DFT results

Calculations on the reaction toluidine → C7H8N* + H* (by C-H scission; toluidine = p-toluidine) on clean (0001) facet of Ru (1.01 nm² periodic slab model) with r2SCAN+rVV10 yield a d_TS(C–H) of the bond cleaved in the reaction of 1.45 Å, a lower bound on the saddle-point imaginary frequency of 923 cm⁻¹ and a ZPE contribution to the energy of the transition state measured from the separated reactants of -0.20 eV.
With r2SCAN+rVV10, we obtain for the reaction benzaldehyde → C7H5O* + H* (by C-H scission) on clean (110) facet of Mo (1.12 nm² periodic slab model) a d_TS(C–H) of the bond cleaved in the reaction of 1.69 Å, a lower bound on the saddle-point imaginary frequency of 1011 cm⁻¹ and a ZPE contribution to the energy of the transition state measured from the separated reactants of -0.27 eV.
Calculations on the reaction EtOH → C2H5O* + H* (by C-H scission; EtOH = ethanol) on clean (111) facet of Cu (0.88 nm² periodic slab model) with r2SCAN+rVV10 yield a d_TS(C–H) of the bond cleaved in the reaction of 1.99 Å and a lower bound on the saddle-point imaginary frequency of 319 cm⁻¹.
Calculations on the reaction Ru(chd)(CO)3 → C9H7O3Ru* + H* (by C-H scission; Ru(chd)(CO)3 = tricarbonyl(1,3-cyclohexadiene)ruthenium) on clean (110) facet of W (1.13 nm² periodic slab model) with r2SCAN+rVV10 yield a d_TS(C–H) of the bond cleaved in the reaction of 1.71 Å and a lower bound on the saddle-point imaginary frequency of 673 cm⁻¹.
Calculations on the reaction SiH2CH3* + H* → SiH2* + CH4(g) (elimination from an adsorbed fragment; the group's CH3 leaves with the other site's H) at two bonded surface atoms (Ge-SiH2CH3 and Ge-H) on otherwise passivated Si(110):H surface (computational cell spanning 1.25 nm^2) with r2SCAN+rVV10 yield a saddle-point distance R(C···H) of the bond formed in the reaction of 1.26 Å, a TS bond length of the scissile Si-C bond of 2.14 Å, a TS bond length of the scissile Ge-H bond of 2.05 Å and a lower limit on ν_i of the TS imaginary mode of 634 cm⁻¹.